DFT results

When a (100) slab of CsCNS (thickness ~8 Å, Se replacing the outermost S atoms) is calculated with DFT-PBE, the calculated smallest direct gap is 3.836 eV.
We ran DFT-HSE06 on the (110) surface plane of rock salt KH (d_slab = 15.9 Å) and found that its calculated smallest direct gap is 3.864 eV.